When PbCaRb2Br6 (P4/m) is calculated with r2SCAN+rVV10, the density is 4.09 g/cm³, the decomposition energy (negative if stable) is 33 meV/atom and the atomization energy per atom is 3.38 eV per atom.
In experiments on Te2O5 (P21), the density is 5.69 g/cm³. We ran GGA-PBE on tellurium pentoxide (P2_1) and found that its density is 5.25 g/cm³, its decomposition energy (negative if stable) is -6 meV/atom and its atomization energy per atom is 3.80 eV per atom.